Calculated properties

Task: estimate the r2SCAN+rVV10 result for C2H4 adsorbate on the unpassivated Ta-terminated θ-TaN(0001) surface (associative (non-dissociative) adsorption at 1.12 nm⁻²) (remark: the surface is metastable, as it has a lower form).
Answer: shortest C-Ta bond length between adsorbate and surface 2.25 Å, shortest H-Ta bond length between adsorbate and surface 2.09 Å, largest C-C bond length change upon adsorption 0.214 Å and maximum change in C–H bond length upon adsorption 0.053 Å